HSEsol run on Sc2Y3 (R-3m), (11-20) surface, 5.1 Å thick film (remark: doubtful: it includes the strain energy of another functional's geometry) finished: surface energy = 1.20 J/m²
AM05 run on Pt3W (Pmmn), (1 0 0) surface, 9.1 Å thick film (remark: doubtful: it includes the strain energy of another functional's geometry) finished: surface energy = 2.42 J/m²
r²SCAN run on Cu5Ag2 (R-3m), (10-11) surface, 11.5 Å thick film finished: surface energy = 1.12 J/m²
BEEF-vdW run on Zn4SSe3 (Cm), (0 1 0) surface, 9.8 Å thick film (remark: doubtful: it includes the strain energy of another functional's geometry) finished: surface energy = 0.39 J/m²
GGA-PBEsol run on CdScCsBr6 (P312), (11-20) surface, 14.0 Å thick film finished: surface energy = 0.13 J/m²
r²SCAN run on ZnIr2Hf (Fm-3m), (1 1 0) surface, 4.4 Å thick film finished: surface energy = 2.07 J/m²
HSE run on La5InSe4 (I4/m), (110) surface, 13.7 Å film (remark: doubtful: it includes the strain energy of another functional's geometry) finished: surface energy = 0.68 J/m²
GGA-PBEsol run on CuRh3 (I4/mmm), (1 0 0) surface, 3.7 Å thick film finished: surface energy = 2.49 J/m²
PET-OMAD-S (machine-learned potential) run on WHfBaN4 (P21/m), (1 0 0) surface, 10.8 Å thick film finished: surface energy = 0.99 J/m²
GGA-PBEsol run on Rh4Sc4Y5 (I4/m), (1 0 1) surface, 11.8 Å thick film finished: surface energy = 1.18 J/m²
WC run on CrMo (Fd-3m), (0 0 1) surface, 12.0 Å thick film (remark: doubtful: it includes the strain energy of another functional's geometry) finished: surface energy = 3.50 J/m²
r²SCAN run on Al3RhNb2 (P63/mmc), (10-10) surface, 9.0 Å thick film finished: surface energy = 1.99 J/m²
PET-MAD-S 1.6 (machine-learned potential) run on Zn5Pd (Cmmm), (0 1 0) surface, 5.8 Å thick film finished: surface energy = 1.18 J/m²
HSE run on Ti2Se3 (R-3c), (10-11) surface, 10.3 Å thick film (remark: doubtful: it includes the strain energy of another functional's geometry) finished: surface energy = 0.76 J/m²
HISS run on AlRh2Ti (I4/mmm), (1 0 0) surface, 4.1 Å thick film (remark: doubtful: it includes the strain energy of another functional's geometry) finished: surface energy = 2.47 J/m²
GGA-PBEsol run on Cs2PdAuO4 (Amm2), (010) surface, 10.4 Å film finished: surface energy = 0.16 J/m²